Simulation summary

c-elemental silicon, complex of a substitutional Sn impurity and the F interstitial, charge -1, atom: Sn with 4 Si at 2.55 to 2.61 Å, part of the defect
functional: r2SCAN ΔSCF
remark: such values missed their lab check, which had only other elements; one k-point can split like atoms by about 0.3 eV
ΔEB(Sn 3d) relative to Sn_Si (q = 0): -0.61 eV
initial-state component of the Sn 3d XPS chemical shift, referenced to tin substituting for silicon in the 0 charge state: -0.58 eV
core-hole screening contribution to the Sn 3d binding-energy shift with respect to substitutional Sn_Si with charge 0: -0.03 eV

cassiterite (tin(IV) oxide), complex of an O vacancy and a Sn vacancy, charge -2, atom: Sn with 5 O at 1.93 to 2.10 Å, 2.3 Å from the defect
functional: HSE06 ΔSCF on r2SCAN geometries
remark: such values missed their lab check, which had only other elements
binding-energy shift of the Sn 3d photoemission peak from its position in the defect-free material: -0.37 eV

α-quartz silicon(IV) oxide, complex of B incorporated on the Si sublattice and Sn incorporated on the Si sublattice, charge -1, atom: Sn with 4 O at 1.89 to 1.95 Å, part of the defect
functional: r2SCAN ΔSCF
remark: such values missed their lab check, which had only other elements
ΔEB(Sn 3d) relative to Sn_Si (q = 0): -1.18 eV
initial-state component of the Sn 3d XPS chemical shift, referenced to tin substituting for silicon in the 0 charge state: -1.12 eV
core-hole screening contribution to the Sn 3d binding-energy shift with respect to substitutional Sn_Si with charge 0: -0.06 eV

monoclinic hafnium(IV) oxide (No. 14), complex of Sn incorporated on the Hf sublattice and Sn incorporated on the Hf sublattice, charge 0, atom: Sn with 7 O at 2.04 to 2.43 Å, part of the defect
functional: r2SCAN ΔSCF
remark: such values missed their lab check, which had only other elements
ΔEB(Sn 3d) relative to Sn_Hf (q = 0): 0.01 eV
initial-state component of the Sn 3d XPS chemical shift, referenced to tin substituting for hafnium in the 0 charge state: 0.01 eV
core-hole screening contribution to the Sn 3d binding-energy shift with respect to substitutional Sn_Hf with charge 0: 0.00 eV

indium gallium zinc oxide (No. 10), complex of Sn incorporated on the In sublattice and a Zn-on-Ga antisite defect, Ga and Zn ordered in rows, charge 0, on the In site with 6 O at 2.17 to 2.23 Å, atom: Sn with 6 O at 2.08 to 2.13 Å, part of the defect
functional: PBEsol ΔSCF on r2SCAN geometries
remark: such values missed their lab check, which had only other elements
ΔEB(Sn 3d) relative to Sn_Ga (q = +1): -0.59 eV

tetragonal tin(II) oxide, complex of the H interstitial and the H interstitial, charge 0, atom: Sn with 4 O at 2.20 Å, 2.3 Å from the defect
functional: PBEsol ΔSCF on r2SCAN geometries
remark: such values missed their lab check, which had only other elements
binding-energy shift of the Sn 3d photoemission peak from its position in the defect-free material: -0.14 eV

diamond-cubic Ge (Fd-3m), Sn on Ge's site next to interstitial H, at the measured lattice, charge -1, atom: Sn with 4 Ge at 2.61 to 2.81 Å, part of the defect
functional: r2SCAN ΔSCF
remark: such values missed their lab check, which had only other elements; one k-point can split like atoms by about 0.3 eV
ΔEB(Sn 3d) relative to Sn_Ge (q = 0): -0.70 eV
initial-state component of the Sn 3d XPS chemical shift, referenced to tin substituting for germanium in the 0 charge state: -0.61 eV
core-hole screening contribution to the Sn 3d binding-energy shift with respect to substitutional Sn_Ge with charge 0: -0.09 eV